First-principles data

| compound | system | method | remark | initial-state Zn 1s core-level binding energy shift relative to the Zn average in the defect-free film [eV] | initial-state Zn 1s core-level shift (CLS) from the same atom's binding energy in the pristine structure [eV] |
|---|---|---|---|---|---|
| amorphous In-Ga-Zn oxide (In:Ga:Zn = 2:1:3) | Zn atom (bonded to 4 O; 2.10 Å from the defect) at an O vacancy (charge +2; the missing O was bonded to 2 In and 1 Zn; nearest metals Zn at 2.1 Å, In at 2.4 Å, In at 2.8 Å, Zn at 3.1 Å and Zn at 3.1 Å) | r2SCAN meta-GGA | not checked against measurements; a learned potential made the glass; includes a lasting rearrangement of the glass; without the cell's charged background, about 0.2 eV higher per unit of positive charge; with the core hole its sign may differ | 0.06 | 0.33 |